the gas-phase dissociative ionization e⁻ + V(tBu)Cl3 → V(tBu)Cl2⁺ + Cl + 2 e⁻ | PBE0-D3(BJ)//ωB97X-D3(BJ) (remark: not checked against measurements) | thermodynamic threshold (T = 0 K): 11.22 eV
gas-phase dissociative ionization e⁻ + SiCl2(NMe2) → SiCl2 + NMe2⁺ (rearranged) + 2 e⁻ | B2GP-PLYP-D3(BJ)//ωB97X-D3(BJ) (remark: not checked against measurements) | thermodynamic threshold (T = 0 K): 8.07 eV
gas-phase dissociative ionization e⁻ + Co(acac)(C2H4) → Co(C2H4)⁺ + acac + 2 e⁻, acac: acetylacetonato | B2GP-PLYP-D3(BJ)//ωB97X-D3(BJ) (remark: not checked against measurements; spin-contaminated) | thermodynamic threshold (T = 0 K): 10.32 eV
gas-phase dissociative ionization e⁻ + Ru(CO)3(NCMe) → Ru(CO)2(NCMe)⁺ (rearranged) + CO + 2 e⁻, NCMe: acetonitrile | r²SCAN-D4//ωB97X-D3(BJ) (remark: not checked against measurements) | thermodynamic threshold (T = 0 K): 8.41 eV
gas-phase ion-pair formation e⁻ + Mg(EtCp)(OH) → Mg(EtCp)⁺ + OH⁻ + e⁻ | PBE0-D3(BJ)//ωB97X-D3(BJ) (remark: not checked against measurements) | thermodynamic threshold (T = 0 K): 9.31 eV
the gas-phase dissociative ionization e⁻ + BCl3(py) → BCl2(py)⁺ + Cl + 2 e⁻, py: pyridine | CCSD(T)//ωB97X-D3(BJ) (remark: not checked against measurements) | thermodynamic threshold (T = 0 K): 9.76 eV
gas-phase ion-pair formation e⁻ + NiMe2(cod) → NiMe(cod)⁺ + CH3⁻ + e⁻, cod: 1,5-cyclooctadiene | B2GP-PLYP-D3(BJ)//ωB97X-D3(BJ) (remark: not checked against measurements; a ground state's spin is unsure) | thermodynamic threshold (T = 0 K): 8.35 eV
gas-phase ion-pair formation e⁻ + Ta(CH2SiMe3)Cl4 → TaCl4⁻ + CH2SiMe3⁺ (rearranged) + e⁻ | B2GP-PLYP-D3(BJ)//ωB97X-D3(BJ) (remark: not checked against measurements; a ground state's spin is unsure) | thermodynamic threshold (T = 0 K): 7.48 eV
gas-phase dissociative ionization e⁻ + GeCl2(NMe2) → GeCl2 + NMe2⁺ (rearranged) + 2 e⁻ | PBE0-D3(BJ)//ωB97X-D3(BJ) (remark: not checked against measurements) | thermodynamic threshold (T = 0 K): 7.14 eV
the gas-phase dissociative electron attachment e⁻ + BMe3(PMe3) → BMe2(PMe3)⁻ + CH3 | CCSD(T)//ωB97X-D3(BJ) (remark: not checked against measurements) | thermodynamic threshold (T = 0 K): 3.80 eV
gas-phase dissociative ionization e⁻ + AsH(NEtMe)2 → AsH(NEtMe) + NEtMe⁺ (rearranged) + 2 e⁻ | ωB97M-V//ωB97X-D3(BJ) (remark: not checked against measurements) | thermodynamic threshold (T = 0 K): 7.45 eV
gas-phase dissociative ionization e⁻ + BMe2(acac) → BMe(acac) + CH3⁺ + 2 e⁻, acac: acetylacetonato | CCSD(T)//ωB97X-D3(BJ) (remark: not checked against measurements) | thermodynamic threshold (T = 0 K): 12.07 eV
gas-phase ion-pair formation e⁻ + Mo(acac)3 → Mo(acac)2⁺ + acac⁻ + e⁻, acac: acetylacetonato | PBE0-D3(BJ)//ωB97X-D3(BJ) (remark: not checked against measurements) | thermodynamic threshold (T = 0 K): 7.14 eV
the gas-phase dissociative electron attachment e⁻ + Sc(tBu)Cl2 → ScCl2⁻ + tBu | CCSD(T)//ωB97X-D3(BJ) (remark: not checked against measurements; spin-contaminated) | thermodynamic threshold (T = 0 K): 1.29 eV
gas-phase dissociative electron attachment e⁻ + Cu(nacnac)(NCMe) → Cu(NCMe) + nacnac⁻, NCMe: acetonitrile, nacnac: N,N'-dimethyl-2,4-pentanediiminato | r²SCAN-D4//ωB97X-D3(BJ) (remark: not checked against measurements) | thermodynamic threshold (T = 0 K): 2.65 eV
gas-phase electron-impact dissociative ionization of Co(CO)₂(NO)·THF to neutral Co(CO)₂(NO) + THF⁺, with 2 electrons outgoing, thf: tetrahydrofuran | ωB97M-V//ωB97X-D3(BJ) (remark: not checked against measurements; spin-contaminated) | thermodynamic threshold (T = 0 K): 9.98 eV
the gas-phase dissociative electron attachment e⁻ + NbF5(SMe2) → NbF4(SMe2) + F⁻ | r²SCAN-D4//ωB97X-D3(BJ) (remark: not checked against measurements) | thermodynamic threshold (T = 0 K): 2.33 eV
gas-phase dissociative electron attachment e⁻ + ZrPh(OMe)3 → ZrPh(OMe)2⁻ + OCH3 | ωB97M-V//ωB97X-D3(BJ) (remark: not checked against measurements; a ground state's spin is unsure) | thermodynamic threshold (T = 0 K): 4.62 eV
the gas-phase dissociative ionization e⁻ + BMe2(OCH2CF3) → BMe(OCH2CF3) + CH3⁺ + 2 e⁻ | CCSD(T)//ωB97X-D3(BJ) (remark: not checked against measurements) | thermodynamic threshold (T = 0 K): 14.21 eV
polar dissociation of an isolated ReOF₄ molecule to ReOF₃⁺ and F⁻ by electron impact | CCSD(T)//ωB97X-D3(BJ) (remark: not checked against measurements; some of this molecule's thresholds have a large triples correction) | thermodynamic threshold (T = 0 K): 11.02 eV
the gas-phase dissociative ionization e⁻ + SiMe3(OiPr) → SiMe2(OiPr) + CH3⁺ + 2 e⁻ | CCSD(T)//ωB97X-D3(BJ) (remark: not checked against measurements) | thermodynamic threshold (T = 0 K): 13.79 eV
gas-phase dissociative electron attachment e⁻ + SnCl2(NEtMe) → SnCl(NEtMe)⁻ + Cl | CCSD(T)//ωB97X-D3(BJ) (remark: not checked against measurements) | thermodynamic threshold (T = 0 K): 1.26 eV
the gas-phase dissociative ionization e⁻ + GaMe3(NHMe2) → GaMe3⁺ + HNMe2 + 2 e⁻ | CCSD(T)//ωB97X-D3(BJ) (remark: not checked against measurements) | thermodynamic threshold (T = 0 K): 9.61 eV
gas-phase dissociative ionization e⁻ + PtCpMe3 → PtMe3⁺ + Cp + 2 e⁻ | B2GP-PLYP-D3(BJ)//ωB97X-D3(BJ) (remark: not checked against measurements) | thermodynamic threshold (T = 0 K): 9.89 eV